r2SCAN-L run on CsKAuSb (Ama2, orthorhombic) (remark: doubtful) finished: direction-averaged hole mass mh (harmonic mean) = 1.330 mₑ
WC run on ScInSe3 (P21/m, monoclinic) finished: direction-averaged hole mass mh (harmonic mean) = 0.360 mₑ
r2SCAN run on CaZnO2 (P-4m2, tetragonal) finished: direction-averaged hole mass mh (harmonic mean) = 3.397 mₑ
PBEsol run on Ba2CrNbO6 (Fm-3m, cubic) (remark: not the ground state; doubtful) finished: direction-averaged hole mass mh (harmonic mean) = 2.770 mₑ
SCAN run on LaBiSc2O6 (Imm2, orthorhombic) (remark: doubtful) finished: direction-averaged hole mass mh (harmonic mean) = 2.804 mₑ
r2SCAN run on Cs2AuF (Cmcm, orthorhombic) finished: direction-averaged hole mass mh (harmonic mean) = 0.364 mₑ
r2SCAN run on Sc2InGa2N5 (C2/m) (remark: doubtful) finished: direction-averaged hole mass mh (harmonic mean) = 0.536 mₑ
r2SCAN+rVV10 run on Ga4AlP4As (I-4m2, tetragonal) finished: direction-averaged hole mass mh (harmonic mean) = 0.253 mₑ
PBEsol run on Ag4Zn2Si2Se7S (P1) (remark: doubtful) finished: direction-averaged hole mass mh (harmonic mean) = 0.585 mₑ
r2SCAN run on ThOsH6 (R-3m, rhombohedral) finished: direction-averaged hole mass mh (harmonic mean) = 2.320 mₑ
r2SCAN run on Mg4Zn4S5Se3 (P3m1, trigonal) finished: direction-averaged hole mass mh (harmonic mean) = 0.504 mₑ
TASK run on Y2Ag2TeSSe2 (Cm, monoclinic) finished: direction-averaged hole mass mh (harmonic mean) = 0.475 mₑ
PBEsol run on Zn2C3 (C2/m) finished: direction-averaged hole mass mh (harmonic mean) = 0.514 mₑ
r2SCAN run on Ba4Si2Se7S (Pm, monoclinic) finished: direction-averaged hole mass mh (harmonic mean) = 0.581 mₑ, ω_max(Γ) of the simulation cell = 504.2 cm⁻¹, mixing enthalpy with respect to P21/m Ba2SiSe4 and P21/m Ba2SiS4 = 4.600 meV/atom
mBJ run on HfZrN2O (I4mm, tetragonal) (remark: doubtful) finished: direction-averaged hole mass mh (harmonic mean) = 0.819 mₑ
PBEsol+D3(BJ) run on Cs2InGaSe4 (C2, monoclinic) finished: direction-averaged hole mass mh (harmonic mean) = 0.967 mₑ